Computed values

Calculations on Br1 I1 O1 Sr2 (C2/m) with r²SCAN+rVV10 yield a nearest neighbours (Sr–O) of 2.26 Å, a nearest neighbours (Sr–Br) of 3.01 Å and a nearest neighbours (Sr–I) of 3.36 Å. Calculations on Pd1 Se1 Te1 (P21/m) with r²SCAN yield a nearest neighbours (Pd–Se) of 2.57 Å and a nearest neighbours (Pd–Te) of 2.65 Å. With r²SCAN, we obtain for SrMgCu2 (R-3m) a nearest neighbours (Mg–Cu) of 2.60 Å and a nearest neighbours (Sr–Cu) of 3.03 Å. With r²SCAN, we obtain for Nd1 Sn1 Zn1 (P63/mmc) a nearest neighbours (Zn–Sn) of 2.70 Å, a nearest neighbours (Nd–Zn) of 3.04 Å and a nearest neighbours (Nd–Sn) of 3.26 Å. Calculations on Br4 Ga1 K2 Tl1 (P2/m) with r²SCAN+rVV10 yield a nearest neighbours (Ga–Br) of 3.20 Å, a nearest neighbours (K–Br) of 3.21 Å and a nearest neighbours (Tl–Br) of 3.28 Å. With r²SCAN+rVV10, we obtain for C8H21Cl2NOPdS2 (P-1) a nearest neighbours (Pd–Cl) of 2.31 Å. Calculations on Cr1 Mn6 P4 (P-6m2) with r²SCAN yield a nearest neighbours (Mn–P) of 2.27 Å and a nearest neighbours (Cr–P) of 2.64 Å. With r²SCAN, we obtain for Ca2 Mn1 P2 (Ibam) a nearest neighbours (Mn–P) of 2.43 Å and a nearest neighbours (Ca–P) of 2.90 Å. With r²SCAN, we obtain for Au1 Cu4 Ge3 La2 (P-4m2) a nearest neighbours (Cu–Ge) of 2.39 Å, a nearest neighbours (Cu–Au) of 2.52 Å and a nearest neighbours (La–Cu) of 3.23 Å. With r²SCAN, we obtain for Al1 Hf6 Sn1 (P4/mmm) a nearest neighbours (Hf–Al) of 3.05 Å, a nearest neighbours (Hf–Hf) of 3.05 Å and a nearest neighbours (Hf–Sn) of 3.07 Å. Calculations on La3NiGeS7 (P1) with r²SCAN yield a nearest neighbours (Ge–S) of 2.18 Å, a nearest neighbours (Ni–S) of 2.24 Å and a nearest neighbours (La–S) of 2.85 Å. With r²SCAN, we obtain for Ni13Ga5 (C2/m) a nearest neighbours (Ni–Ga) of 2.39 Å and a nearest neighbours (Ni–Ni) of 2.43 Å. With r²SCAN+rVV10, we obtain for La3GeTe2 (Immm) a nearest neighbours (La–Ge) of 3.06 Å and a nearest neighbours (La–Te) of 3.21 Å. With r²SCAN, we obtain for Cu1 Fe4 Zn4 (I4/mmm) a nearest neighbours (Fe–Fe) of 2.46 Å and a nearest neighbours (Cu–Zn) of 2.53 Å. With r²SCAN+rVV10, we obtain for Ce1 Na3 Se8 U3 (R-3m) a nearest neighbours (U–Se) of 2.90 Å, a nearest neighbours (Ce–Se) of 2.96 Å and a nearest neighbours (Na–Se) of 3.02 Å. With r²SCAN+U, we obtain for Ba3Ti4O9 (C2) a nearest neighbours (Ti–O) of 1.96 Å and a nearest neighbours (Ba–O) of 2.63 Å. With r²SCAN+U, we obtain for O8 P2 V1 Zr1 (C2/m) a nearest neighbours (P–O) of 1.49 Å, a nearest neighbours (Zr–O) of 2.04 Å and a nearest neighbours (V–O) of 2.08 Å. With r²SCAN, we obtain for La3 Pt2 Sn7 (Cmmm) a nearest neighbours (Pt–Sn) of 2.60 Å and a nearest neighbours (La–Sn) of 3.33 Å. Calculations on Ir1 Sr1 Zn2 (Cmcm) with r²SCAN yield a nearest neighbours (Ir–Zn) of 2.55 Å and a nearest neighbours (Sr–Ir) of 3.09 Å. Calculations on Nb5 Sn1 (Cmmm) with r²SCAN yield a nearest neighbours (Nb–Nb) of 2.83 Å and a nearest neighbours (Nb–Sn) of 2.89 Å. Calculations on Bi1 Ge1 Y1 (Cmcm) with r²SCAN+rVV10 yield a nearest neighbours (Ge–Ge) of 2.63 Å, a nearest neighbours (Bi–Bi) of 3.04 Å and a nearest neighbours (Y–Ge) of 3.13 Å. Calculations on Fe1 In1 Rh4 Zn2 (P4/mmm) with r²SCAN yield a nearest neighbours (Fe–Rh) of 2.60 Å, a nearest neighbours (Rh–Zn) of 2.60 Å and a nearest neighbours (Rh–In) of 2.68 Å. With r²SCAN+U, we obtain for Ag1 Cl6 Mn1 Na2 (P1) a nearest neighbours (Mn–Cl) of 2.41 Å, a nearest neighbours (Ag–Cl) of 2.57 Å and a nearest neighbours (Na–Cl) of 2.75 Å. Calculations on Ca5 In1 Mg4 (P4/mmm) with r²SCAN yield a nearest neighbours (Ca–In) of 3.34 Å and a nearest neighbours (Ca–Mg) of 3.42 Å.